Calculated properties

GGA-PBEsol gives Sc4SiO8 in C2/m a CBM effective mass of 2.34 m_e.
GGA-PBEsol predicts that trigonal Ba3HfTiMnO9 in P3m1, #156 (remark: doubtful) has a CBM effective mass of 0.74 m_e.
TASK gives GeSnSSe in Pmm2 a CBM effective mass of 0.21 m_e.
GGA-PBEsol gives monoclinic MgPb2SnS4 in C2/m, #12 (remark: doubtful: the gap is so narrow that the bands may be inverted) a CBM effective mass of 0.25 m_e.